RPBE gives Pt/Cu(100) surface alloy with 0.25 ML Pt in the top layer (remark: the added element's arrangement is assumed) an E_vac − E_F of 4.68 eV.
r²SCAN+rVV10 gives Mo_ML/Ru(0001) (pseudomorphic) (remark: the added element's arrangement is assumed) an E_vac − E_F of 5.16 eV.